Task: estimate the DFT-PBEsol result for TiRu3O8 (Cmmm).
Answer: D(E) averaged from about 0.4 eV below to about 0.4 eV above E_F 0.629 states/eV per atom

Task: estimate the DFT-PBE result for a neutral Ga-on-Al antisite (site 2 of 3) in GaAl5As6 (C2/m) (36-atom cell).
Answer: D(E) averaged from about 0.4 eV below to about 0.4 eV above E_F 0.295 states/eV per atom

Task: estimate the DFT-r2SCAN result for NiSi (Pmmn).
Answer: D(E) averaged from about 0.4 eV below to about 0.4 eV above E_F 0.260 states/eV per atom

Task: estimate the DFT-PBE result for tungsten at the niobium position (WNb) in MoN₂Nb (Pmm2) (1 of 8 replaced).
Answer: D(E) averaged from about 0.4 eV below to about 0.4 eV above E_F 0.424 states/eV per atom

Task: estimate the DFT-PBEsol result for nitrogen at the oxygen position (NO) in delafossite CoO₂Pt (x_N = 7.14%) (remark: doubtful).
Answer: D(E) averaged from about 0.4 eV below to about 0.4 eV above E_F 0.327 states/eV per atom

Task: estimate the DFT-PBEsol result for germanium at the silicon position (GeSi) (site 1 of 2) in PdPtSi₂ (P2₁/m) (x_Ge = 12.5%).
Answer: D(E) averaged from about 0.4 eV below to about 0.4 eV above E_F 0.254 states/eV per atom

Task: estimate the DFT-PBEsol result for a neutral Ta-on-Nb antisite (next to 6 N) in TaNb2CN2 (P3m1) (24-atom cell).
Answer: D(E) averaged from about 0.4 eV below to about 0.4 eV above E_F 0.382 states/eV per atom

Task: estimate the DFT-PBEsol result for Ge₂PbSn (Pmm2).
Answer: D(E) averaged from about 0.4 eV below to about 0.4 eV above E_F 0.217 states/eV per atom

Q: What does rev-vdW-DF2 give for arsenic at the germanium position (AsGe) (5-fold site) in Ge₃IrLa (I4mm) (1 of 15 replaced)?
A: The D(E) averaged from about 0.4 eV below to about 0.4 eV above E_F is 0.313 states/eV per atom.

Q: What does DFT-r2SCAN give for AlRu₃Sc₄ (Im3̄m)?
A: The D(E) averaged from about 0.4 eV below to about 0.4 eV above E_F is 0.588 states/eV per atom, the Voigt–Reuss–Hill shear modulus is 61.07 GPa, the modulus of elasticity (Hill average) is 159.1 GPa, the ΔE_mix vs. Pm3̄m ScRu and Pm3̄m ScAl is -23.42 meV per atom, the polycrystalline Poisson's ratio ν (Hill average) is 0.302 and the longitudinal wave velocity of the polycrystalline aggregate is 5.873 km s⁻¹.

Task: estimate the DFT-PBE result for germanium at the arsenic position (GeAs) in AlAsInSb (R3m) (1 of 7 replaced).
Answer: D(E) averaged from about 0.4 eV below to about 0.4 eV above E_F 0.132 states/eV per atom

Q: What does WC give for Nb substituting for V in VZn3 (Pm-3m) (1 in 8)?
A: The D(E) averaged from about 0.4 eV below to about 0.4 eV above E_F is 0.485 states/eV per atom.

Task: estimate the PBE+D3 result for indium at the antimony position (InSb) in HgNa₆Sb (P6̄m2) (1 of 6 replaced).
Answer: D(E) averaged from about 0.4 eV below to about 0.4 eV above E_F 0.365 states/eV per atom

Q: What does DFT-r2SCAN give for a neutral vacancy on the tungsten sublattice (VW) in WB (tungsten monoboride) (C2/c) (32-atom simulation cell)?
A: The D(E) averaged from about 0.4 eV below to about 0.4 eV above E_F is 0.307 states/eV per atom.

Q: What does DFT-PBE give for a neutral Zr vacancy in ZrN (P63/mmc) (36-atom cell)?
A: The D(E) averaged from about 0.4 eV below to about 0.4 eV above E_F is 0.273 states/eV per atom.

Q: What does SCAN give for Al₄CuPt (P4/mmm)?
A: The D(E) averaged from about 0.4 eV below to about 0.4 eV above E_F is 0.332 states/eV per atom.

Task: estimate the DFT-PBEsol result for copper at the mercury position (CuHg) (site 2 of 2) in Hg₂Li₃Mg₃ (P6̄m2) (1 of 6 replaced) (remark: doubtful).
Answer: D(E) averaged from about 0.4 eV below to about 0.4 eV above E_F 0.342 states/eV per atom

Q: What does optB88-vdW give for nickel at the cobalt position (NiCo) in CoPtSi₄ (R3̄m) (1 of 4 replaced)?
A: The D(E) averaged from about 0.4 eV below to about 0.4 eV above E_F is 0.205 states/eV per atom.

Q: What does DFT-PBEsol give for scandium at the zirconium position (ScZr) in C15 Mo₂Zr (Fd3̄m) (1 of 8 replaced)?
A: The D(E) averaged from about 0.4 eV below to about 0.4 eV above E_F is 0.666 states/eV per atom.

Task: estimate the DFT-PBE result for Ag₂AuIn (F222).
Answer: D(E) averaged from about 0.4 eV below to about 0.4 eV above E_F 0.284 states/eV per atom

Q: What does r2SCAN+D3(BJ) give for a neutral W vacancy (site 2 of 2) in NbW2MoS8 (Pmm2) (24-atom cell)?
A: The D(E) averaged from about 0.4 eV below to about 0.4 eV above E_F is 0.550 states/eV per atom.

Q: What does LAK give for a neutral vacancy on the titanium sublattice (VTi) (site 2 of 2) in HfN₄Ti₃ (R3̄m) (32-atom simulation cell)?
A: The D(E) averaged from about 0.4 eV below to about 0.4 eV above E_F is 0.328 states/eV per atom.

Q: What does DFT-r2SCAN give for Ta3CN2 (Amm2) (remark: doubtful: the average over energy may be far from the value at the Fermi level itself, and can even change the other way)?
A: The D(E) averaged from about 0.4 eV below to about 0.4 eV above E_F is 0.221 states/eV per atom.

Task: estimate the DFT-PBE result for a neutral Na vacancy in NaAu2 (Fd-3m) (24-atom cell).
Answer: D(E) averaged from about 0.4 eV below to about 0.4 eV above E_F 0.263 states/eV per atom

Task: estimate the DFT-PBE result for W (tungsten) (Im3̄m).
Answer: D(E) averaged from about 0.4 eV below to about 0.4 eV above E_F 0.461 states/eV per atom

Q: What does DFT-PBEsol give for lead at the niobium position (PbNb) in CNNbTi (P4/mmm) (1 of 8 replaced)?
A: The D(E) averaged from about 0.4 eV below to about 0.4 eV above E_F is 0.383 states/eV per atom.

Task: estimate the DFT-PBEsol result for Ag₃Au₂Eu (Cmmm) (remark: doubtful).
Answer: D(E) averaged from about 0.4 eV below to about 0.4 eV above E_F 1.025 states/eV per atom and DOS spin polarization near E_F 59.85 %

Task: estimate the WC result for Si substituting for Ga in GaInSb2 (P3m1) (25% Si).
Answer: D(E) averaged from about 0.4 eV below to about 0.4 eV above E_F 0.195 states/eV per atom

Q: What does DFT-PBEsol give for indium at the molybdenum position (InMo) in MoO₂S₂W (P6̄m2) (-1% biaxial strain in the (0001) plane (indexed on the ordered cell), 1 in 4) (remark: doubtful)?
A: The D(E) averaged from about 0.4 eV below to about 0.4 eV above E_F is 0.261 states/eV per atom.

Q: What does DFT-r2SCAN give for carbon at the nitrogen position (CN) in Mn₃NSn (R3̄m) (1 of 6 replaced)?
A: The D(E) averaged from about 0.4 eV below to about 0.4 eV above E_F is 0.456 states/eV per atom, the net magnetic moment of the simulation cell (spin only) is 0.000 μ_B and the maximum site-projected spin moment is 3.155 μ_B.

Q: What does SCAN give for a neutral magnesium antisite on the calcium site (MgCa) in C14 CaMg₂ (36-atom simulation cell)?
A: The D(E) averaged from about 0.4 eV below to about 0.4 eV above E_F is 0.607 states/eV per atom.

Q: What does DFT-PBE give for MoNbSe₈W₂ (Pmm2) (remark: doubtful)?
A: The D(E) averaged from about 0.4 eV below to about 0.4 eV above E_F is 0.281 states/eV per atom.